Simulation summary

* silver niobium telluride Ag₃NbTe₄ in P4̄3m: r2SCAN+rVV10 mass density 6.03 g/cm^3, E_hull (compound itself excluded from the hull) 5 meV/atom, cohesive energy of the solid 3.52 eV per atom
* copper indium germanide Cu₆InGe in Pmm2: r²SCAN mass density 9.01 g/cm^3, E_hull (compound itself excluded from the hull) 30 meV/atom, cohesive energy of the solid 3.69 eV per atom, DOS at the Fermi level 0.29 per eV per atom
* zinc hafnium ruthenium oxide Zn₁₅Hf₁₆RuO₄₈ in P1: r²SCAN mass density 8.34 g/cm^3, E_hull (compound itself excluded from the hull) 83 meV/atom, cohesive energy of the solid 6.17 eV per atom
* NbPSe in Immm: PBEsol mass density 6.60 g/cm^3, E_hull (compound itself excluded from the hull) 27 meV/atom, DOS at the Fermi level 0.44 per eV per atom
* rhodium niobium oxide RhNbO₄ in I4₁md: r²SCAN mass density 6.41 g/cm^3, E_hull (compound itself excluded from the hull) 12 meV/atom, cohesive energy of the solid 5.94 eV per atom
* indium tin oxide In₄Sn₃O₁₂ in P1̄: r2SCAN+rVV10 mass density 7.29 g/cm^3, E_hull (compound itself excluded from the hull) 33 meV/atom, cohesive energy of the solid 4.80 eV per atom; vs lab value: In4Sn3O12 (rhombohedral, R-3): density 7.303 g/cm³ (calculated from X-ray cell)
* magnesium titanium oxide MgTi₃O₆ in R3̄: r2SCAN+U mass density 4.03 g/cm^3, E_hull (compound itself excluded from the hull) 79 meV/atom
* zirconium manganese boride ZrMnB₄ in Pbam: revTPSS mass density 6.03 g/cm^3, DOS at the Fermi level 0.27 per eV per atom
* hafnium zirconium phosphide Hf₂ZrP in P4₂/n: r²SCAN mass density 10.38 g/cm^3, E_hull (compound itself excluded from the hull) -13 meV/atom, cohesive energy of the solid 6.35 eV per atom, DOS at the Fermi level 0.60 per eV per atom
* Zr4NiZn in I422: r²SCAN mass density 7.08 g/cm^3, E_hull (compound itself excluded from the hull) 41 meV/atom, cohesive energy of the solid 5.03 eV per atom, DOS at the Fermi level 1.14 per eV per atom
* Aurivillius-phase Nb₂Bi₂CaO₉: r²SCAN mass density 6.96 g/cm^3, E_hull (compound itself excluded from the hull) -26 meV/atom, cohesive energy of the solid 5.72 eV per atom
* Hf-Re-Mn compound Hf₂Re₃Mn in P6₃/mmc: r²SCAN mass density 16.06 g/cm^3, E_hull (compound itself excluded from the hull) -44 meV/atom, cohesive energy of the solid 6.87 eV per atom, DOS at the Fermi level 0.61 per eV per atom